First-principles data

crystal  symmetry  system  functional  remark  result
MgPb  C2/m  (100) face, slab thickness = 5.5 Å  PBEsol  doubtful  density of states within about 0.2 eV of the Fermi level 0.465 states/eV per atom
CSi7  Cm  (010) surface, 7.3 Å film  PBEsol  -  density of states within about 0.2 eV of the Fermi level 0.213 states/eV per atom
gamma-magnesium silver antimonide  -  -  PBEsol  -  density of states within about 0.2 eV of the Fermi level 0.163 states/eV per atom; mean Fermi velocity 7.231 10⁵ m/s
Si₄TiZr  F222  (110) face, slab thickness = 8.5 Å  r²SCAN  -  density of states within about 0.2 eV of the Fermi level 0.553 states/eV per atom
GeSiTi  Fdd2  (010) face, slab thickness = 10.8 Å  vdW-DF-cx  -  density of states within about 0.2 eV of the Fermi level 0.665 states/eV per atom
SrLa  -  (11-20) film, about 8 Å thick  PBE  -  density of states within about 0.2 eV of the Fermi level 1.857 states/eV per atom
TiAl3-type Ga₃Nb  -  (100) face, slab thickness = 7.7 Å  PBE  -  density of states within about 0.2 eV of the Fermi level 0.568 states/eV per atom
AgAlCo  I4mm  (100) face, slab thickness = 4.3 Å  r²SCAN  -  density of states within about 0.2 eV of the Fermi level 1.134 states/eV per atom